* SrZrSb2 [R3m, rhombohedral]: DFT-HSE06 calculated band gap 0.00 eV
* Y8IrPd2 [C2/m, monoclinic]: DFT-r2SCAN calculated band gap 0.00 eV
* Sr3Ce2PuN6 [C2/m]: DFT-HSE06 calculated band gap 1.45 eV
* Rb2SiSe3 [C2/m]: DFT-HSE06 calculated band gap 2.93 eV
* Os3Al2Si3 [P-1]: DFT-HSE06 calculated band gap 1.13 eV
* CsKNaH3 [P21/m, monoclinic]: DFT-r2SCAN calculated band gap 3.31 eV
* NaPb2GaBr6 [R3]: DFT-HSE06 calculated band gap 3.17 eV
* double perovskite Ca2MgTeO6: DFT-HSE06 calculated band gap 5.18 eV
* SrAg6Si2 [P4/mmm, tetragonal]: DFT-HSE06 calculated band gap 0.00 eV
* Nb14MoSn [P4/mmm, tetragonal]: DFT-r2SCAN calculated band gap 0.00 eV
* KCePo2 [R-3m, rhombohedral]: DFT-HSE06 calculated band gap 1.94 eV
* Ca2Ag3Al2 [C2/m, monoclinic]: DFT-r2SCAN calculated band gap 0.00 eV
* K2Na3TlI6 [C2/m]: r²SCAN+rVV10 calculated band gap 3.68 eV
* SnN2S2 [C2/m, monoclinic]: DFT-HSE06 calculated band gap 2.48 eV
* Na2PuBr2Cl4 [C2/m, monoclinic]: r²SCAN+U calculated band gap 1.04 eV
* CuGaGe [F-43m, cubic]: DFT-HSE06 calculated band gap 0.00 eV